Calculated properties

| crystal | symmetry | case | theory | remark | result |
|---|---|---|---|---|---|
| alpha-SnO | - | point defect In$_\text{Sn}$, chemical potentials referenced to the elemental phases | r2SCAN+rVV10 with HSE06 band edges | an unsure finite-size correction; not checked against measurements | formation energy with the Fermi level at midgap 0.18 eV; equilibrium charge state for a mid-gap Fermi level -1 e |
| CuAu-ordered GaAlAs2 | P-4m2 | Zn on Ga's site, an ordered alloy, with the pure elements as reservoirs | rev-vdW-DF2 with HSE06 band edges | not checked against measurements | formation energy with the Fermi level at midgap 0.30 eV; equilibrium charge state for a mid-gap Fermi level -1 e |
| cubic Y2O3 | Ia-3 | Ce on Y's site, on the 8a site with 6 O neighbours at a mean 2.28 Å, with the pure elements as reservoirs | rev-vdW-DF2 with HSE06 band edges | not checked against measurements | formation energy with the Fermi level at midgap 0.21 eV; equilibrium charge state for a mid-gap Fermi level 1 e |
| rhombohedral YOF | R$\bar{3}$m | point defect Zr$_\text{Y}$, chemical potentials referenced to the elemental phases | r2SCAN with HSE06 band edges | not checked against measurements | formation energy with the Fermi level at midgap 0.55 eV; equilibrium charge state for a mid-gap Fermi level 1 e |
| rutile TiO$_2$ | - | point defect F$_\text{O}$, chemical potentials referenced to the elemental phases | r2SCAN with HSE06 band edges | not checked against measurements | formation energy with the Fermi level at midgap -1.85 eV; equilibrium charge state for a mid-gap Fermi level 1 e |
| ZB InAs | - | point defect Gd$_\text{In}$, chemical potentials referenced to the elemental phases | HSE06 hybrid DFT | the guest's 4f shell is frozen; not checked against measurements | formation energy with the Fermi level at midgap -1.12 eV; equilibrium charge state for a mid-gap Fermi level 0.00 e; formation energy in the 0 charge state with the Fermi level at the valence band maximum -1.12 eV |
| cubic ordered In$_{0.75}$Al$_{0.25}$As | P$\bar{4}$3m | point defect Ni$_\text{In}$, ordered structure, atoms exchanged with the bulk elements | HSE06 hybrid DFT | a hybrid suits this metal reservoir poorly; not checked against measurements | formation energy with the Fermi level at midgap 1.12 eV; equilibrium charge state for a mid-gap Fermi level -1 e; formation energy in the 0 charge state with the Fermi level at the valence band maximum 1.58 eV; formation energy in the -1 charge state with the Fermi level at the valence band maximum 1.64 eV |
| YAl3N4 | Cm | Cr on Y's site, an ordered alloy, with the pure elements as reservoirs | r2SCAN with HSE06 band edges | not checked against measurements | formation energy with the Fermi level at midgap 0.74 eV; equilibrium charge state for a mid-gap Fermi level 1 e |